First-principles data

Compound	System	Theory	Remark	C_Q(¹⁷O) [MHz]
a-GaZnO (Ga:Zn = 2:1)	O atom (bonded to 2 Ga and 1 Zn; 2.66 Å from the defect) at an O vacancy holding one H (charge +1; as H on metal; the missing O was bonded to 2 Ga and 2 Zn; nearest metals Ga at 2.2 Å, Zn at 2.4 Å, Ga at 2.4 Å, Zn at 2.6 Å and Ga at 3.5 Å)	HSE06 on r2SCAN geometries	such values missed their lab check; a learned potential made the glass	5.71
a-InZnO (In:Zn = 2:1)	O atom (bonded to 4 In at 2.21 to 2.40 Å), quenched sample no. 6, free of defects	HSE06 on r2SCAN geometries	such values missed their lab check; a learned potential made the glass	2.57
a-InGaO (In:Ga = 1:5)	O atom (bonded to 1 In and 2 Ga at 1.84 to 2.14 Å) (the lower in coupling of 2 such), quenched sample no. 3, free of defects	HSE06 on r2SCAN geometries	such values missed their lab check; a learned potential made the glass	4.71